{"formula": "β-Si3N4(0001) (NH2: 6.0/nm², NH: 6.0/nm²)", "case": "reaction N-H* + AlH3(NEtMe2) → N-AlH2(NEtMe2)* + H2 (first ligand exchange), periodic cell with a 1.50 nm² cross section", "xc": "HSE06-D3(BJ)//r2SCAN+rVV10", "remark": "not checked against measurements; includes a rearrangement after desorption", "desorption energy of the gaseous product [eV]": -0.22}
{"formula": "α-cristobalite SiO2(101) slab terminated by 4.9 single Si–OH groups per nm² of surface", "case": "etch step (*O)3SiF + HF(g) + H2O(g) → (*O)2SiF2 + *OH + H2O(g) (HF breaking the Si-O back bond, with H2O as the proton's relay; biaxially strained by +2%), periodic slab with a lateral area of 1.70 nm²", "xc": "r2SCAN+rVV10", "remark": "not checked against measurements; a better way to the gas may need less", "desorption energy of the gaseous product [eV]": 0.58}
{"formula": "Si(100)-(2×1) passivated with one I per dimer atom (two per dimer)", "case": "etch step (*Si)2(*SiI)SiI → the surface without it + SiI2(g) (SiI2 leaving, with its neighbour's I), lateral cell area of 1.18 nm²", "xc": "rev-vdW-DF2//r2SCAN+rVV10", "remark": "r2SCAN+rVV10 missed its lab check on desorption; a ligand bridges two atoms, which the equation doesn't show; for the first to leave a perfect terrace; includes the strain of a crowded layer; the product is barely a minimum", "desorption energy of the gaseous product [eV]": 0.75}
{"formula": "Si0.5Ge0.5(100)-(2×1), with one Cl on each dimer atom", "case": "etch step (*Si)GeCl3 + Cl(g) → *Si• + GeCl4(g) (Cl• breaking the last Ge-Si back bond, from the Ge side; once the site has reacted with 2 Cl2), at a site where one Ge atom starts bonded to Cl at 2.17, Cl at 2.17, Cl at 2.17, Si at 2.52 Å, 1.22 nm² cell", "xc": "HSE06-D3(BJ)//r2SCAN+rVV10", "remark": "not checked against measurements; includes the strain of a crowded layer; its electronic state is in doubt; one random arrangement of the alloy", "desorption energy of the gaseous product [eV]": 0.42}